Simulation summary

## dangling bond on oxygen bridging two hafnium atoms, with hydrogen introduced, near the interface of an amorphous HfO2 film on a single layer of WS2, a-HfO2 side of interface 1, d = 1.2 Å
r2SCAN+rVV10 results
remark: one site in one model; a lower structure may be missing; not checked against measurements
binding energy (positive if bound) relative to interstitial H 5.6 Å into the amorphous HfO2 (Fermi level at the VBM of monolayer WS2): 0.36 eV
binding energy (positive if bound) relative to interstitial H 5.6 Å into the amorphous HfO2 (Fermi level at mid-gap of monolayer WS2): 0.36 eV
binding energy (positive if bound) relative to interstitial H 5.6 Å into the amorphous HfO2 (Fermi level at the CBM of monolayer WS2): 0.36 eV